First-principles data

1. barium yttrium oxide Ba2Y2O5 in #46: r²SCAN modulus of rigidity (G) 42 GPa, Young's modulus (Y) 110 GPa
2. Ti5Hg3 in Cmmm: r²SCAN modulus of rigidity (G) 40 GPa, Young's modulus (Y) 108 GPa
3. gadolinium zirconium oxide Gd4Zr3O12 in #2: r²SCAN modulus of rigidity (G) 77 GPa, Young's modulus (Y) 201 GPa
4. Sr2Au6Zn3 in R-3c: r²SCAN modulus of rigidity (G) 25 GPa, Young's modulus (Y) 69 GPa
5. Mn-Zn-Bi compound MnZnBi in #11: r²SCAN modulus of rigidity (G) 27 GPa, Young's modulus (Y) 70 GPa
6. lithium tantalum oxide LiTaO2 in #194: r²SCAN modulus of rigidity (G) 94 GPa, Young's modulus (Y) 237 GPa
7. Sn2Be2AsP3 in #5: r²SCAN modulus of rigidity (G) 53 GPa, Young's modulus (Y) 129 GPa
8. magnesium cadmium zinc telluride Mg2CdZn2Te5 in #5: r2SCAN+rVV10 modulus of rigidity (G) 17 GPa, Young's modulus (Y) 45 GPa
9. Zr-Ti-Rh compound Zr2TiRh3 in #123: r²SCAN modulus of rigidity (G) 37 GPa, Young's modulus (Y) 104 GPa
10. Ta-W-Ru compound Ta3WRu in #63: r²SCAN modulus of rigidity (G) 124 GPa, Young's modulus (Y) 321 GPa
11. Ho-Al compound Ho2Al3 in #43: r²SCAN modulus of rigidity (G) 48 GPa, Young's modulus (Y) 118 GPa
12. Ba2Ge2Te5 in #33: r2SCAN+rVV10 modulus of rigidity (G) 18 GPa, Young's modulus (Y) 44 GPa
13. α-Ti3O5: r²SCAN modulus of rigidity (G) 68 GPa, Young's modulus (Y) 183 GPa
14. lithium tantalum oxide Li7TaO6 in #146: r²SCAN modulus of rigidity (G) 64 GPa, Young's modulus (Y) 160 GPa
15. Hf24SnSi15 in Imm2: r²SCAN modulus of rigidity (G) 101 GPa, Young's modulus (Y) 247 GPa
16. HgSb2 in P-3m1: r2SCAN+rVV10 modulus of rigidity (G) 17 GPa, Young's modulus (Y) 44 GPa
17. La3Sb2Te in #71: r2SCAN+rVV10 modulus of rigidity (G) 33 GPa, Young's modulus (Y) 83 GPa
18. calcium platinum rhodium oxide Ca2PtRhO6 in #14: r²SCAN modulus of rigidity (G) 66 GPa, Young's modulus (Y) 177 GPa
19. Hf-Cd compound HfCd in #129: r²SCAN modulus of rigidity (G) 39 GPa, Young's modulus (Y) 102 GPa
20. Ta16C8SbAs7 in #187: r²SCAN modulus of rigidity (G) 131 GPa, Young's modulus (Y) 330 GPa
21. Sr-Cu compound SrCu in #221: r2SCAN+rVV10 modulus of rigidity (G) 18 GPa, Young's modulus (Y) 46 GPa
22. Cd4TeSe3 in #121: r²SCAN modulus of rigidity (G) 15 GPa, Young's modulus (Y) 41 GPa
23. lithium scandium oxide LiScO2 in #141: r2SCAN+rVV10 modulus of rigidity (G) 90 GPa, Young's modulus (Y) 220 GPa
24. yttrium tin telluride Y5SnTe5 in #12: r2SCAN+rVV10 modulus of rigidity (G) 33 GPa, Young's modulus (Y) 82 GPa